First-principles data

Formula	Space group	System	Functional	Result
layered LiNbO2	-	pressurized to 16 GPa	PBEsol	lowest optical phonon frequency at Γ (imaginary shown as negative) 94.67 1/cm; average lattice thermal conductivity at 300 K 49.68 W/mK; phonon thermal conductivity perpendicular to the c-axis at 300 K 68.19 W/mK; κ_ph ∥ c at 300 K 12.65 W/mK; isotropic average of the lattice thermal conductivity tensor at 300 K in the absence of isotopic disorder 50.58 W/mK
Ag1 Rh1 Ru2	P3m1, No. 156	-	PBEsol	lowest optical phonon frequency at Γ (imaginary shown as negative) 64.27 1/cm; phonon resistivity ρ_ph perpendicular to c at T = 300 K 13.16 μΩ-cm; ρ_ph(300 K) along c 27.30 μΩ-cm; λ_e-ph 0.630; electron mean free path λ (300 K) 4.921 nm
Pd1 S1	P6_3/mmc, No. 194	at the lattice parameters of NiS	PBEsol	lowest optical phonon frequency at Γ (imaginary shown as negative) 128.3 1/cm
ceria (CeO2)	Fm-3m, No. 225	-	SevenNet-0 (machine-learned potential)	lowest optical phonon frequency at Γ (imaginary shown as negative) 226.1 1/cm
Al2 As2 Ga1 Sb1	I-4m2, No. 119	-	PBEsol	lowest optical phonon frequency at Γ (imaginary shown as negative) 64.07 1/cm
Al1 B1 N1 P1	P3m1, No. 156	-1.5% [1-100] uniaxial strain	PBEsol	lowest optical phonon frequency at Γ (imaginary shown as negative) 177.4 1/cm
N1 Ru1 W1	P4/nmm, No. 129	-	PBEsol	lowest optical phonon frequency at Γ (imaginary shown as negative) 82.54 1/cm
Nb2 Ta1	Fd-3m, No. 227	-	WC	lowest optical phonon frequency at Γ (imaginary shown as negative) 128.5 1/cm